{"formula": "Hf4GaC2", "sg": "Cmcm", "case": "(011) surface", "xc": "r2SCAN", "surface energy [J/m2]": 2.32}